## monoclinic HfO2(-111) hydroxylated to 2.3 bridged and 2.3 terminal OH groups/nm², surface O atom (bonded to H and Hf, and to Hf of the adsorbate; 0.2 Å above the adsorbate-free surface's top heavy atom) beside intact adsorbed Hf(OtBu)4, surface coverage 0.57 nm⁻²
PBEsol ΔSCF on r²SCAN+rVV10 geometries results
remark: its lab check passed, but had no case like this
core-level O 1s binding energy (from the vacuum level of the adsorbate-free surface, calibrated to one measured line): 536.78 eV
core-level O 1s binding-energy shift (relative to the substrate's own line): 1.43 eV